Computed values

bare (010) surface of β-Ga<sub>2</sub>O<sub>3</sub>, etch step CF3I(g) → CF3 (on 1 O) + I (on 2 Ga), with the surface's Ga-O formed, and Ga-O and Ga-O parted (CF3I breaking its C-I bond), 1.37 nm² supercell by r²SCAN+rVV10 (remark: the surface is metastable, as it has a lower form) -> zero-point correction to the activation barrier (from the adsorbed state) -0.01 eV, zero-point correction to the transition-state energy (relative to the separated reactants) 0.00 eV, zero-point correction to the adsorption energy before reaction 0.01 eV, zero-point correction to the reaction energy (from the separated reactants to the product) 0.06 eV
monoclinic hafnium(IV) oxide, (Sr<sub>Hf</sub>–Cu<sub>i</sub>) defect complex, charge +1, atom: Sr with 7 O at 2.27 to 2.49 Å, part of the defect by r2SCAN meta-GGA -> Bader charge of Sr (ground state) 1.59 e
cubic boron nitride, point defect Co<sub>B</sub>, charge 0, spin 1, about Cs symmetry, nucleus: B with 4 N at 1.55 to 1.58 Å, 2.58 Å from the atom with the most spin, mean of 2 alike by PBEsol on HSE06 geometries -> isotropic ¹¹B hyperfine coupling a 0.69 MHz, axial ¹¹B hyperfine coupling b (A∥ = a + 2b) 1.16 MHz, quadrupole coupling eQVzz/h of ¹¹B -0.21 MHz, net spin on the atom (in its Voronoi cell) 0.005 electrons
otherwise hydrogen-covered silicon (001)-(2×1) surface, reaction PHC(CH3)3* → PH2* + CH2C(CH3)2(g) (β-hydride elimination; the group's β H atom goes to the P atom that bore the alkyl) at the two atoms of one dimer (Si-PHC(CH3)3 and Si-H), surface cell area 2.36 nm² by transition-state theory on HSE06-D3(BJ)//r²SCAN+rVV10 (remark: not checked against measurements; a lower path may exist; a structure isn't fully relaxed) -> log10 of the rate constant of crossing the barrier in s⁻¹ (400 °C) -4.6, log10 of the rate constant of crossing the barrier in s⁻¹ (600 °C) -0.2, log10 of the rate constant of crossing the barrier in s⁻¹ (800 °C) 2.6, log10 of the rate constant of crossing the barrier in s⁻¹ (1000 °C) 4.5
α-cristobalite SiO<sub>2</sub>(101) with a single-silanol density of 4.9 nm⁻², band of the Si-O stretch of O bonded to Mo and Si (mixed with the Mo-O stretch of O bonded to Mo and Si; one mode per cell) at the reacting site after the step O-MoOCl3* + NH3 → O-MoOCl2(NH2)* + HCl (earlier: MoOCl4 binds at O-H and loses Cl as HCl), 1.6 nm² supercell by DFT (PBEsol) (remark: such values missed their lab check in r2SCAN+rVV10; the product may have lower forms) -> harmonic wavenumber 999 cm-1
cubic zirconium(IV) carbide (ZrC) (space group Fm-3m), vacancy-mediated Re diffusion, Zr sublattice, paired with V_Zr, rich limits at the elemental references or the onset of spontaneous vacancy formation, other compounds not considered by PBEsol on r²SCAN geometries (remark: the same calculation in r2SCAN missed its lab check; a lower path may be missing; diffusion in real samples may be far faster) -> activation energy of diffusion with equilibrium vacancies (Zr-rich) 11.33 eV, activation energy of diffusion with equilibrium vacancies (C-rich) 10.36 eV
surface reaction RuO<sub>4</sub>_ads → RuO<sub>3</sub>_ads + O_ads on Ru(0001) with 5.9 × 10¹⁴ cm⁻² of preadsorbed CH<sub>3</sub>, 1.02 nm² surface supercell by harmonic transition-state theory on RPBE//rev-vdW-DF2 (remark: any barrier to entering the layer is left out; may be too fast, as any rise to the separated fragments isn't counted) -> log10 of the reaction probability per collision from the gas (300 °C, if the layer doesn't block it) 0.0
the third intermediate in the aqueous cleavage of the Si-N bond of Si(NH2)2(OH)-NHSiH3 (a cluster model of silicon nitride) by H3PO4, 1 further explicit water, etchant at 1 mol/L, associative path; at this point: adduct by ωB97M-V/SMD//B3LYP-D4 -> Si-N Wiberg bond order (bond to the leaving group) 0.46, intrinsic atomic orbital charge on the central Si 1.79 e, intrinsic atomic orbital charge on the leaving N -0.94 e
Ge(100)-(2×1) with coadsorbed SH and H (one pair per dimer, all SH along one edge of the dimer row), band of the Si-S stretch of S bonded to Ge and Si (one mode per cell) at the reacting site after the step S-H* + SiMe3(NMe2) → S-SiMe3* + HNMe2, 1.3 nm² supercell by r²SCAN+rVV10 (remark: the product may have lower forms) -> harmonic wavenumber 452 cm-1, harmonic wavenumber with D in place of H 439 cm-1
amorphous In-Ga-Zn oxide (In:Ga:Zn = 1:4:1), Ga atom (bonded to 5 O; 3.95 Å from the defect) at interstitial H (charge +1; as a hydroxyl; nearest metals Zn at 2.4 Å, Ga at 2.5 Å, Ga at 2.5 Å, In at 2.7 Å and In at 2.8 Å) by HSE06 on r²SCAN geometries (remark: such values missed their lab check; a learned potential made the glass) -> quadrupole coupling C_Q of ⁷¹Ga 23.5 MHz
the product complex of the gas-phase ligand exchange GaF3 + SiCl4 → GaClF2 + SiCl3F, singlet by PW6B95-D3(BJ)//ωB97X-D3(BJ) (remark: not checked against measurements) -> enthalpy at 298 K relative to the separated reactants -119.9 kJ/mol
cubic Zn<sub>3</sub>MgSe<sub>4</sub> (space group P-43m), point defect P<sub>i</sub>, ordered alloy by DD-RSH-CAM (remark: a lower state may be missing; the guest may have taken a host atom's site; this method missed its lab check) -> highest stable charge 3 e
GaAl3P4 (space group P-43m), Ir on Ga's site, an ordered alloy by HSE06 hybrid DFT (remark: spin-orbit coupling matters here, and is left out; less sure for a partly filled d or f shell; a charge may not be stable) -> transition level above valence band (+2/+1) 0.28 eV, transition level below conduction band (+2/+1) 2.03 eV
4H-SiC (space group P63mc), Mo on Si's site, 4H polytype, charge 0, spin 1, on the quasi-cubic site of Si, about C3v symmetry, nucleus: C with 3 Si at 1.86 to 1.87 Å and 1 Mo at 2.02 Å, 2.02 Å from the atom with the most spin, mean of 3 alike by HSE06 hybrid DFT -> isotropic ¹³C hyperfine coupling a -12.5 MHz, axial ¹³C hyperfine coupling b (A∥ = a + 2b) 0.64 MHz, net spin on the atom (in its Voronoi cell) 0.032 electrons, net s spin on the atom (in its PAW sphere) -0.004 electrons, net p spin on the atom (in its PAW sphere) -0.013 electrons
clean Si0.75Ge0.25(001)-2×1, band of the Si-H stretch of SiH bonded to three Si (one mode per cell) at the reacting site after the step PH3(g) → PH2* + H* (at the two atoms of one dimer (bare Si and bare Si)), 2.4 nm² cell by DFT (PBEsol) (remark: not checked against measurements; the product may have lower forms) -> infrared intensity (per cell, field normal to the surface) 9.2 km/mol
gaseous GeMe2(iPr), name: isopropyldimethylgermanium by G0W0@ωB97X-D3(BJ)//ωB97X-D3(BJ) (remark: not checked against measurements) -> binding energy of occupied level 13 (counted from the highest, with levels of like energy grouped) 16.0 eV, binding energy of occupied level 14 (counted from the highest, with levels of like energy grouped) 16.3 eV, binding energy of occupied level 15 (counted from the highest, with levels of like energy grouped) 19.2 eV, binding energy of occupied level 16 (counted from the highest, with levels of like energy grouped) 22.1 eV, binding energy of occupied level 17 (counted from the highest, with levels of like energy grouped) 22.5 eV, binding energy of occupied level 18 (counted from the highest, with levels of like energy grouped) 24.7 eV
CH2CCN* → CH2CC* + N* step on the (101) face of Al/Cu-terminated θ-CuAl2 by rev-vdW-DF2 -> C-N distance in the transition state (breaking bond) 1.78 Å, magnitude of the transition state's imaginary frequency (rigid slab) 177 cm-1, net Bader charge on the adsorbate in the transition state -3.80 e, zero-point correction to the forward barrier -0.08 eV
C (space group Fd-3m), Al on C's site next to Mg on C's site, charge 0, spin 1/2, about Cs symmetry, nucleus: C with 4 C at 1.51 to 1.55 Å, 1.51 Å from the atom with the most spin, mean of 2 alike by r²SCAN on HSE06 geometries (remark: in a test radical the isotropic part was over 25% off the all-electron value) -> isotropic ¹³C hyperfine coupling a -7.84 MHz, axial ¹³C hyperfine coupling b (A∥ = a + 2b) 1.04 MHz
amorphous In-Ga oxide (In:Ga = 1:1), defect-free by HSE06 on r²SCAN geometries (remark: such values missed their lab check, which had only other elements; a learned potential made the glass) -> mean size of the quadrupole coupling C_Q of ¹¹⁵In (mean over 8 quenched samples) 226 MHz, mean size of the quadrupole coupling C_Q of ¹¹⁵In (lowest of 8 quenched samples) 203 MHz, mean size of the quadrupole coupling C_Q of ¹¹⁵In (highest of 8 quenched samples) 240 MHz, scatter (1σ) of the mean size of the quadrupole coupling C_Q of ¹¹⁵In (over 8 quenched samples) 10 MHz
amorphous InGaZnO_x (In/Ga/Zn molar ratio 1/1/2), O atom (bonded to 1 In, 1 Ga and 1 Zn; 3.56 Å from the defect) at an O vacancy with one H 3.1 Å away (charge -1; as H on metal; the missing O was bonded to 2 Ga and 1 Zn; the metals nearest to the vacant site are In at 1.8 Å, Zn at 2.1 Å, Ga at 2.7 Å, In at 3.0 Å and Ga at 3.1 Å) by r2SCAN meta-GGA (remark: not checked against measurements; a learned potential made the glass; it may ionize in a larger cell; metals trap two of the electrons, and in HSE06 such forms are almost never as stable as charge +1; without the cell's charged background, about 0.2 eV higher per unit of positive charge; with the core hole its sign may differ) -> initial-state O 1s binding-energy shift (relative to its element's mean in the defect-free film) -0.38 eV, initial-state O 1s binding-energy shift (relative to the same atom without the defect) 0.07 eV
α-Al2O3 (space group R-3c), C on O's site next to Mg on Al's site, charge -1, spin 1, about C1 symmetry, nucleus: C with 3 Al at 1.90 to 2.07 Å and 1 Mg at 2.20 Å, part of the defect and with the most spin by HSE06 hybrid DFT -> principal ¹³C hyperfine value (smallest in size) -50.3 MHz, principal ¹³C hyperfine value (middle in size) 52.4 MHz, principal ¹³C hyperfine value (largest in size) 59.9 MHz, core-polarization part of the isotropic ¹³C hyperfine coupling -79.4 MHz
the product complex of the gas-phase ligand exchange PtCl2(CO)2 + Al(C2H5)3 → Pt(C2H5)Cl(CO)2 + Al(C2H5)2Cl, singlet by ωB97M-V//ωB97X-D3(BJ) (remark: not checked against measurements) -> enthalpy at 298 K relative to the separated reactants -206.6 kJ/mol
tetragonal AlGaSb<sub>2</sub> (space group P-4m2), point defect Cl<sub>i</sub>, ordered alloy by DD-RSH-CAM -> distance from the Cl atom to its nearest neighbour, Al (charge +1) 2.22 Å, distance from the Cl atom to its nearest neighbour, Al (charge -1) 2.40 Å
Si–H bond-breaking reaction of the model silicon cluster Si(SiH<sub>3</sub>)<sub>2</sub>(OH)-H with NH<sub>2</sub>O⁻ in water, associative pathway, 3 additional explicit waters, etchant concentration 1 mol/L by PBE0-D3(BJ)/SMD//B3LYP-D4 (remark: this method missed its lab check) -> Gibbs energy barrier at 25 °C (largest rise from the reactants or any minimum reached first) 55.9 kJ/mol, log10 of the Eyring rate per bond in s⁻¹ (25 °C, 1 mol/L of etchant) 3.0
interstitial B at the Σ11 (113)[1-10] symmetric tilt grain boundary in fluorite CoSi2, one solute atom per 0.94 nm² by r2SCAN meta-GGA (remark: not checked against measurements; it's nearly two separate defects in one place) -> segregation energy from its most stable form, which pushes one Co off its site into an interstice, in bulk CoSi2 (negative if bound) (most stable site) -0.01 eV
aluminium nitride (AlN), (Zn<sub>Al</sub>–Va<sub>Al</sub>) defect complex, overall spin moment 3 μB when the defect charge is +1, 2 μB when it is 0 by HISS + one-dimensional multiphonon theory with HSE06 coupling (remark: the same atoms are lower as another defect; the spin is unsure; may be a broken-symmetry spin state; from an extrapolated curve; near or past the s-wave limit, so it only shows fast capture; such values missed their lab check badly, and real capture can be far faster) -> direct multiphonon capture cross-section at 300 K (hole capture at charge 0) 8.5e-14 cm²
CaTiO<sub>3</sub> (perovskite, 8 f.u. cell, 2 Bi in place of Ca, 2 Sc in place of Ti), single quasirandom supercell with P1 symmetry at zero stress, pseudocubic axes a, b, c from shortest to longest by DFT-LDA (remark: the same calculation in PBEsol on the r2SCAN+rVV10 structure missed its lab check) -> optical permittivity along a 6.08, optical permittivity along b 6.19, optical permittivity along c 6.08
porous OSG (SiCOH) with CH3/Si = 2/3 (Si<sub>27</sub>C<sub>18</sub>O<sub>45</sub>H<sub>54</sub> cell), reaction Si-CH3 + CH3OH → Si-OCH3 + CH4 of one molecule with one Si-CH3 bond, one site picked for a low-lying product, d(Si–C) = 1.85 Å, attacked Si bound to 3 O + 1 C, leaving C to 3 H + 1 Si, ∠Si–C–X = 111°, 111°, 112° by r²SCAN+rVV10 (remark: barely checked against measurements; the glass is a bond-switching model; probably about 0.2 eV too low, to judge by coupled cluster on molecules) -> transition-state energy (relative to the free gas and the empty glass) 1.77 eV, activation barrier (from the molecule's lowest state beside the bond) 2.21 eV
hexagonal vanadium disilicide (VSi<sub>2</sub>) (space group P6<sub>2</sub>22), one F atom captured by the V monovacancy, F coordinated by 3 Si by r2SCAN meta-GGA (remark: not checked against measurements) -> binding energy of interstitial F to the vacancy (positive if they attract, without zero-point energy) 2.68 eV, binding energy of interstitial F to the vacancy (positive if they attract, with zero-point energy) 2.70 eV
V_N–H complex near the SiO<sub>2</sub>/polar Al<sub>0.25</sub>Ga<sub>0.75</sub>N interface, Al<sub>0.25</sub>Ga<sub>0.75</sub>N side of interface 1 with SiO<sub>2</sub> (Al<sub>0.25</sub>Ga<sub>0.75</sub>N(0001), metal polarity), distance 1.3 Å by HISS (remark: one site in one model; shallow levels aren't counted; the passivant doesn't stay bonded at the defect; includes a wider rearrangement of the stack; the defect moves or rebonds away from this site; its depth differs with its charge) -> stable charge with the Fermi level at the VBM of Al0.25Ga0.75N 4 e
TiBr4 adsorbed on Al-terminated γ-TiAl(110) precovered with 3.7 CH3CH(CH2)CH3 per nm², 1.37 nm² surface supercell by rev-vdW-DF2 (remark: this method missed its lab check on clean surfaces; the surface itself rearranges; the program warned about an electronic state; an adsorbed state may be short-lived; may include a further rebuilding of the surface) -> adsorption energy (negative if bound) -0.43 eV
TaB2 (space group P6/mmm), Nb migration by the interstitial mechanism by r2SCAN meta-GGA -> Bader charge of Nb (at the transition state) 0.43 e, magnetic moment of Nb (at the transition state) 0 μB, relaxation volume (at the transition state) 30.1 Å³, shortest Nb-B distance (at the transition state) 2.03 Å, shortest Nb-Ta distance (at the transition state) 2.64 Å